DFT results

1. TiTa2Nb2N5 (C2/m, No. 12): PBEsol density of states within about 0.2 eV of the Fermi energy 0.352 states/eV per atom